Calculations on GaSb/InAs on GaSb(110) with HSE06 + spin-orbit coupling yield an electron barrier from the first layer into the second of -0.931 eV, a hole barrier from the first layer into the second of 0.591 eV, a theoretical first layer's gap of 0.593 eV and a theoretical second layer's gap of 0.253 eV. Experiment gives the interface of GaSb with InAs a valence band offset of 0.51 eV (GaSb's edge is the higher, 300 K, from measured broken-gap overlap plus InAs gap). Experiment gives the interface of InAs with GaSb a conduction band offset of 0.88 eV (GaSb's edge is the higher, 300 K).